Simulation summary

Boltzmann equation in the hybrid HSE06 gives NiGeO3 (R-3) a mean width of the phonons, as a share of their frequency, in HSE06 at 300 K of 1.3 %.

Boltzmann equation in the hybrid HSE06 predicts that SrFe2O4 (P2_1) (temperature: 300) has a mean width of the phonons, as a share of their frequency, in HSE06 at 300 K of 3.5 % and a share of the lattice thermal conductivity that is tunnelling between modes at 300 K by the Boltzmann equation in HSE06 of 27.71 %.